In2AlSbAs2 (P3m1) by PBEsol → formation energy -0.17 eV/atom
InGaAlSb3 (Cm) by mBEEF → formation energy -0.22 eV/atom
Sc5YN6 (P2/m, monoclinic) by PBEsol → formation energy -2.00 eV/atom
MgRh2PdB (P4/mmm, tetragonal) by AM05 → formation energy -0.40 eV/atom
alpha-NaFeO2-type SrHfN2 by PBEsol → formation energy -1.56 eV/atom
CsInTe2 (C2) by PBEsol → formation energy -0.66 eV/atom
PtCd2 (Fm-3m, cubic) by SOGGA → formation energy -0.11 eV/atom
MgLu2SiO6 (I4/m, tetragonal) by PBEsol → formation energy -3.17 eV/atom
MgNiCuSn (F-43m, cubic) by r2SCAN → formation energy -0.14 eV/atom
MnFe2Pb3 (Cmmm, orthorhombic) by vdW-DF-cx (remark: doubtful: it includes the strain energy of another functional's geometry) → formation energy 0.38 eV/atom
Ga2Sb2SeSTe4 (P2/m) by rev-vdW-DF2 (remark: doubtful: it includes the strain energy of another functional's geometry) → formation energy -0.19 eV/atom
BaYSe2F (P4/mmm, tetragonal) by PBEsol → formation energy -2.55 eV/atom